bare Ru(0001), tricarbonyl(trimethylenemethane)ruthenium adsorbed on a full inhibitor layer of phenylphosphonic acid (bound by PhPO3H2 → PC6H6O3* + ½ H2; 1.9 per nm²), less one molecule per cell,, 1.57 nm² cell | r²SCAN+rVV10 | minimum C(molecule)–Ru(surface) distance 1.96 Å | elevation of the precursor's Ru above the highest non-hydrogen atom of the undisturbed layer -1.9 Å | net Bader charge of the adsorbed molecule -1.29 e
amorphous Si3N4 with surface densities of 4.3 NH2 and 4.3 NH per nm², reaction [C8H17O3P]H* + Hf(NMe2)4 → [C8H17O3P]Hf(NMe2)3* + HNMe2 (Hf(NMe2)4 = tetrakis(dimethylamido)hafnium) at a full inhibitor layer of octylphosphonic acid (bound by OctPO3H2 + NH2* → PC8H18O3* + NH3; 4.3 per nm²), less one molecule per cell,, 1.16 nm² surface unit cell | ωB97M-V//r²SCAN+rVV10 (remark: not checked against measurements; from a constrained structure, not a true saddle; its edge-sharing tetrahedra may be unusually reactive; one patch of a glass that a learned potential made; the reference layer relaxed to a lower form; the slab has a lower form) | ΔETS (vs. separated reactants) 0.33 eV | surface reaction barrier starting from the adsorbed state 1.09 eV
bare W(110), HfCl4 adsorbed on a full inhibitor layer of imidazole (bound by imidazole → C3H3N2* + ½ H2; 6.1 per nm²), less one molecule per cell,, 1.48 nm² cell | transition-state theory on optB88-vdW//r²SCAN+rVV10 (remark: not checked against measurements; the inhibitors move aside, over an unknown barrier; with estimated vibrations) | kB T² d ln k_des/dT for molecular desorption at 250 °C 1.21 eV | 150 °C rate constant for desorption as the intact molecule, as log10(k/s⁻¹) 3.8 | 250 °C rate constant for desorption as the intact molecule, as log10(k/s⁻¹) 6.6 | 350 °C rate constant for desorption as the intact molecule, as log10(k/s⁻¹) 8.5
bare TiN(100), bis(ethylcyclopentadienyl)ruthenium adsorbed on a full inhibitor layer of 1,2-ethanedithiol (bound by ethanedithiol → C2H5S2* + ½ H2; 3.4 per nm²), less one molecule per cell,, 1.78 nm² cell, gas at 10 Pa | transition-state theory on r²SCAN+rVV10 (remark: not checked against measurements; the reference layer relaxed to a lower form; with estimated vibrations) | log₁₀ of the equilibrium fractional surface coverage of the undissociated molecule at 250 °C, reactions excluded -3.2
Si0.5Ge0.5(100)(2×1) at 1 ML H coverage (one H on each dimer atom), reaction Si-H* + MoO2Cl2 → Si-Cl* + MoHO2Cl, 1.22 nm² surface unit cell | HSE06-D3(BJ)//r²SCAN+rVV10 (remark: not checked against measurements; one random arrangement of the alloy) | ΔE, separated reactants → adsorbed products -0.23 eV | reaction energy between isolated reactants and isolated products 0.39 eV | desorption energy of the gaseous by-product 0.62 eV
bare Cu(111) slab, (tert-butylimido)tris(dimethylamido)tantalum adsorbed on a full inhibitor layer of aniline (bound by aniline → C6H6N* + ½ H2; 5.4 per nm²), less one molecule per cell,, 1.48 nm² surface unit cell | rev-vdW-DF2//r²SCAN+rVV10 (remark: not checked against measurements) | E_ads of the molecule (negative = bound) -0.61 eV
amorphous HfO2 surface bearing 6.7 OH groups per nm², reaction O-H* + HfCp(NMe2)3 → O-Hf(C5H5)(NMe2)2* + HNMe2 (HfCp(NMe2)3 = (cyclopentadienyl)tris(dimethylamido)hafnium) at a full inhibitor layer of 1,2,4-triazole (bound by triazole + OH* → C2H2N3* + H2O; 4.2 per nm²), less one molecule per cell,, 1.19 nm² supercell, gas pressure 10 Pa | transition-state theory on HSE06-D3(BJ)//r²SCAN+rVV10 (remark: not checked against measurements; a surface atom is drawn up, over an unknown barrier; from a constrained structure, not a true saddle; one patch of a glass that a learned potential made; the top may be a constrained point on the way into the layer; with estimated vibrations) | log10 of net reaction events per site per second at 150 °C, disregarding competing reactions -9.9 | log10 of net reaction events per site per second at 250 °C, disregarding competing reactions -9.2 | log10 of net reaction events per site per second at 350 °C, disregarding competing reactions -8.7
amorphous Si2N2O surface terminated with 1.7 NH2, 3.4 OH and 3.4 NH groups per nm², reaction O-H* + Mo(PhEt)2 → O-Mo(PhEt)(PhEt·H)* (Mo(PhEt)2 = bis(ethylbenzene)molybdenum), 1.18 nm² surface unit cell | optB88-vdW//r²SCAN+rVV10 (remark: not checked against measurements; its edge-sharing tetrahedra may be unusually reactive; one patch of a glass that a learned potential made; the slab has a lower form) | ΔE, separated reactants → adsorbed products -0.51 eV
amorphous SiO2 with 4.1 OH per nm², reaction O-H* + MoO2Cl2 → O-MoO2Cl* + HCl at a full inhibitor layer of octylphosphonic acid (bound by OctPO3H2 + OH* → PC8H18O3* + H2O; 4.1 per nm²), less one molecule per cell,, 1.45 nm² cell, gas at 10 Pa | transition-state theory on rev-vdW-DF2//r²SCAN+rVV10 (remark: not checked against measurements; from a constrained structure, not a true saddle; one patch of a glass that a learned potential made; the reference layer relaxed to a lower form; the slab has a lower form; the top may be a constrained point on the way into the layer; with estimated vibrations) | decadic logarithm of the rate coefficient in s⁻¹ for reaction out of the adsorbed state at 400 °C 10.1 | log10(k_−1/s⁻¹) for the reverse step at 400 °C 11.6 | log10 of the reactive sticking coefficient at 400 °C -5.0
bare TaN(100), cubic phase, distorted, dicarbonyl(cyclopentadienyl)(ethyl)ruthenium adsorbed, 1.54 nm² surface unit cell | r²SCAN+rVV10 (remark: a structure isn't fully relaxed; the ideal slab's distortion is peculiar to this cell) | change in surface dipole moment per simulation cell upon adsorption (positive when its positive end faces outward) 0.17 e Å | Φ(with adsorbate) − Φ(without adsorbate) -0.24 eV | adsorption-energy ZPE correction -0.04 eV | entropy of adsorption in the harmonic approximation at 250 °C and 1 bar -234 J/(mol K)
bare Mo(110) slab, reaction [O]* + Mo(CO)6 → [O]Mo(CO)5* + CO at a full inhibitor layer of acetic acid (bound by AcOH → C2H3O* + O* + ½ H2; 3.9 per nm²), 1.54 nm² supercell, gas pressure 10 Pa | transition-state theory on r²SCAN+rVV10 (remark: not checked against measurements; with estimated vibrations) | Arrhenius-form activation energy for release of the gaseous product from the surface at 250 °C 1.34 eV | log10 A (s⁻¹) for desorption of the gaseous product at 250 °C 19.0 | log10(k_des/s⁻¹) of the gaseous product at 250 °C 6.1
bare Pt(111) slab, reaction [C4H7O]* + MoCl5 → Cl* + [C4H7O]MoCl4* at a full inhibitor layer of butanal (bound by butanal → C4H7O* + ½ H2; 5.4 per nm²), 1.67 nm² surface unit cell | r²SCAN+rVV10 (remark: an unconfirmed saddle; the reference layer relaxed to a lower form) | Bader net atomic charge of the reacting Pt at the saddle point 0.09 e | Bader net atomic charge of the reacting O at the saddle point -1.21 e | Bader net atomic charge of the reacting Mo at the saddle point 1.92 e | Bader net atomic charge of the reacting Cl at the saddle point -0.48 e
native oxide of Co metal (wurtzite CoO(0001) model, 5.7 bridging OH groups per nm²), reaction O-H* + Ru(tmm)(CO)3 → O-Ru(CO)3(tmm·H)* (Ru(tmm)(CO)3 = tricarbonyl(trimethylenemethane)ruthenium) at a full inhibitor layer of (dimethylamino)trimethylsilane (bound by SiMe3(NMe2) + H* → SiC3H9* + C2H7N; 2.8 per nm²), less one molecule per cell,, 1.40 nm² surface unit cell | HSE06-D3(BJ)//r²SCAN+rVV10 (remark: not checked against measurements) | ΔETS (vs. separated reactants) 0.79 eV | surface reaction barrier starting from the adsorbed state 1.65 eV | transition-state energy difference between the inhibited and uninhibited surfaces (inhibited − uninhibited, each at its best site) 0.42 eV | ΔE, separated reactants → adsorbed products 0.90 eV